Task: estimate the r²SCAN result for the Ag6NiF12(10-11) surface (R-3, #148).
Answer: electron work function 6.34 eV

Q: What does r2SCAN+rVV10 give for BaP3 (C2/m, #12)?
A: The modulus of rigidity (G) is 28 GPa and the tensile modulus is 72 GPa.

Q: What does the RPA on the spins' coupling (on r2SCAN+U's orbitals) give for NiGaCrO4 (P4122, #91)?
A: The RPA energy difference ΔE = E(AFM) − E(FM) is -8 meV per magnetic atom.

Q: What does r2SCAN+rVV10 give for the (010) surface of CaH4As2O8 (P-1) (remark: may be polar)?
A: The surface energy per unit area is 0.55 J/m2.

Task: estimate the r²SCAN result for ordered Ba1.5Sr0.5MgSi2O7 (Cm, #8).
Answer: ΔE_f -3.23 eV per atom

Task: estimate the BEEF-vdW against the same mixture relaxed again result for wurtzite-derived Mg2SbN3 (compare: mixture).
Answer: formation energy from competing phases (BEEF-vdW) 74 meV/atom

Task: estimate the r²SCAN result for Ba3SiI2 (Fddd, #70).
Answer: crystallographic density D_x 4.30 g cm⁻³, decomposition energy (negative if stable) -37 meV/atom and atomisation energy per atom 3.56 eV per atom

Task: estimate the HSE06 result for SrV4O9 (P4/n, #85).
Answer: calculated band gap 4.02 eV

Q: What does the RPA on formation and cohesion (on r2SCAN's orbitals) give for Ca2Ga2O5 (Ima2, #46)?
A: The cohesive energy E_coh from ACFDT-RPA is 4.99 eV per atom and the formation energy in the random phase approximation is -2.67 eV per atom.

Q: What does r²SCAN give for half-Heusler MgPdSb?
A: The net magnetic moment μ is 0.00 μB per atom.

Task: estimate the r²SCAN result for GeIrO4 (Cmmm, #65).
Answer: bulk modulus 267 GPa

Q: What does r2SCAN+U give for LiNi2O4 (P4332, #212)?
A: The mean atomic volume is 9.3 Å³ per atom.

Task: estimate the r²SCAN result for the (10-12) surface of Zr2TlC (P63/mmc).
Answer: electron work function 3.21 eV

Task: estimate the r²SCAN result for AgZn2GaS4 (I-42m, #121).
Answer: clamped-ion permittivity ε_∞ computed with the r2SCAN functional 5.85

Q: What does r²SCAN give for the (001) surface of YCo3 (Cmcm)?
A: The electron work function is 2.77 eV.

Task: estimate the PBEsol with spin-orbit coupling in second variation result for tetragonal Fe2B (I4/mcm).
Answer: orbital magnetic moment of the most magnetic atom (PBEsol) 0.051 μ_B

Q: What does r²SCAN give for In2Nb3S6 (R32, #155)?
A: The net magnetic moment μ is 0.00 μB per atom.

Task: estimate the r2SCAN+rVV10 result for SbTeBr (Pnma, #62).
Answer: crystallographic density D_x 5.54 g cm⁻³, decomposition energy (negative if stable) 9 meV/atom and atomisation energy per atom 2.62 eV per atom

Q: What does r²SCAN give for W2C (Pbcn, #60)?
A: The bulk modulus is 353 GPa.

Q: What does r2SCAN+rVV10 give for Pb3CdSe4 (R-3m, #166)?
A: The calculated band gap is 0.73 eV.

Task: estimate the LAK result for ordered Sr1.25Ca0.75Si (Pm, #6).
Answer: crystallographic density D_x 2.98 g cm⁻³ and decomposition energy (negative if stable) 8 meV/atom

Task: estimate the r2SCAN+DMFT at 600 K, paramagnetic result for Sr5Mn2N6 (C2/c, #15) (double counting: following, bands: r2scan, kelvin: 600).
Answer: PM-state E_gap (DMFT) 0.0 eV and maximum DMFT instantaneous local moment √⟨m_z²⟩ 2.52 μ_B

Task: estimate the a test of r2SCAN+U's magnetic order (no splitting calculated) result for wolframite NiWO4 (remark: not an altermagnet).
Answer: HSE06 mean altermagnetic band splitting 0.000 eV

Q: What does r²SCAN give for the paraelectric K2SeO4(210) surface?
A: The surface energy per unit area is 0.33 J/m2.